Simulation summary

- the reaction SiH2I2* → SiHI2* + H* on Ru/Si-terminated CsCl-type RuSi(110) precovered with 3.1 PF3 per nm², 0.97 nm² cell: r2SCAN+rVV10//rev-vdW-DF2 (remark: the same calculation in rev-vdW-DF2 missed its lab check on clean surfaces' barriers; it may split as it lands) reaction barrier measured from the adsorbed reactant 0.09 eV
- ZnMgSe2 [P-4m2], zirconium at the zinc position (Zr_Zn), chemically ordered alloy: DD-RSH-CAM highest thermodynamically stable charge state 2 e, lowest value of q among the stable charge states 0.00 e
- [Ru(C3H4N2)3(H2O)3]3+ cation in aqueous media, octahedral, doublet, ligand bound by 3 ring N, protonated at ring N ×3; ligand, in any protonation state: imidazole: ωB97M-V/SMD//B3LYP-D4 with no outer waters IAO charge on Ru 1.28 e, mean intrinsic atomic orbital charge per imidazole ligand 0.37 e, average IAO charge per water ligand 0.20 e, intrinsic atomic orbital (IAO) charge of the most positive hydrogen 0.447 e, electron spin population at the ruthenium centre 0.93
- third intermediate in the aqueous cleavage of the Si-N bond of Si(NH2)2(OH)-NHSiH3 (a cluster model of silicon nitride) by water, 4 further explicit waters, in pure water, associative path; at this point: adduct: ωB97M-V/SMD//B3LYP-D4 Wiberg index of the scissile Si–N bond to the leaving group 0.38, charge of the central Si in Knizia's intrinsic atomic orbital scheme 1.78 e, IAO atomic charge on the departing N atom -0.94 e